{"formula": "Al6GaP4As3", "sg": "No. 160", "case": "(0001) plane strained biaxially by +1.6%", "xc": "HSE06", "calculated smallest valence-to-conduction band gap at the same k-point [eV]": 2.469, "E(ε) − E(0) [meV atom⁻¹]": 6.199, "half-trace of the in-plane stress tensor (compression negative) [GPa]": 2.884}